Calculated properties

RuAcSb2 (P4/nmm, No. 129) was studied in r2SCAN meta-GGA, where its mass density equals 8.76 g/cm³, its formation energy with respect to competing phases equals 106 meV atom⁻¹, its E_coh equals 4.49 eV/atom and its total DOS at the Fermi energy equals 0.49 per eV per atom.
The (010) surface plane of Fe2CuS6 (Pmn2_1, No. 31) (non-spin-polarized) was studied in r2SCAN+rVV10, where its surface energy equals 0.4 J/m^2.
Within r2SCAN+rVV10, LuLaSi (I4/mmm, No. 139) is found to have a mass density of 7.05 g/cm³, a formation energy with respect to competing phases of 4 meV atom⁻¹, an E_coh of 5.20 eV/atom and a total DOS at the Fermi energy of 0.52 per eV per atom.
As measured, KN3 (I4/mcm) has a density of 2.04 g/cm³ (293 K). Within r2SCAN+rVV10, KN3 (R-3m, No. 166) is found to have a mass density of 1.71 g/cm³, a formation energy with respect to competing phases of 43 meV atom⁻¹ and an E_coh of 4.03 eV/atom.
Within r2SCAN with independent particles and HSE06's gap, at long wavelengths, delafossite AlCuO2 (R-3m, No. 166) (gap: HSE06, wavelength: 589, thickness: 500) is found to have a static refractive index in the independent-particle approximation of 2.14 and a Δn(ω→0) in the IPA of 0.281.
Pt2Er3 (I4/mcm, No. 140) was studied in r2SCAN meta-GGA (remark: 4f moments left out), where its net spin moment equals 0.0 μB/atom.
Measurements on UB2 (P6/mmm) find a formation enthalpy of -161.6 kJ/mol (298 K). Within DFT (PBE), AlB2-type UB2 is found to have an E_f of -0.6 eV/atom.
HfNa2S3 (C2/m, No. 12) was studied in r2SCAN meta-GGA, where its net spin moment equals 0.0 μB/atom.